Computed values

CoPt2Cu2 in R3m | PBEsol | unit cell dimension a: 2.665 angstrom | c: 31.56 angstrom | mass density: 14.79 g cm⁻³ | average nearest-neighbor distance: 2.572 angstrom | minimum distance between any two atoms: 2.489 angstrom